{"compound": "GaNiO6Pb2", "space_group": "R3", "method": "DFT-PBEsol", "V/N [Å^3/atom]": 11.8}
{"compound": "ordered Cd0.375Zn0.625S0.5Se0.5", "space_group": "P3m1", "method": "PBEsol+U", "calculated E_g [eV]": 0.71}
{"compound": "Br4Si", "space_group": "C2/c", "system": "P = 8 GPa", "method": "HSE06+D3", "calculated E_g [eV]": 5.15}
{"compound": "ordered Si0.5Ge2.5N4", "space_group": "Pm", "method": "DFT-r2SCAN", "remark": "doubtful: two programs disagree under PBEsol", "harmonic average of the effective mass of holes over crystal directions [m_e]": 6.423}
{"compound": "C3I3N3", "space_group": "R-3c", "system": "at 3 GPa", "method": "SOGGA", "remark": "doubtful", "harmonic average of the effective mass of holes over crystal directions [m_e]": 1.252}
{"compound": "Li2AlGaSe2Te2", "space_group": "P1", "method": "AM05", "remark": "doubtful: it includes the strain energy of another functional's geometry", "ΔH_f [eV per atom]": -0.75}
{"compound": "Cu4ScYZr6", "space_group": "I4mm", "method": "DFT-r2SCAN", "ΔH_f [eV per atom]": -0.10}
{"compound": "CoNiPd2Sb8", "space_group": "P-1", "system": "+1.5% (001) biaxial strain", "method": "DFT-HSE06", "calculated E_g [eV]": 0.00}